First-principles data

1. Cu (Fm-3m), interstitial nitrogen atom paired with a substitutional phosphorus atom on the copper site, 108-site supercell, 3.34 Å apart, sharing 3 host neighbours, N beside 6 Cu: r²SCAN V$_{rel}$(pair) − ΣV_rel(isolated defects) 0.8 Å3, maximum host-atom displacement 0.14 Å, net Bader charge of nitrogen -1.22 e, nearest N–Cu separation 1.91 Å, net Bader charge of phosphorus -0.55 e, nearest P–Cu separation 2.40 Å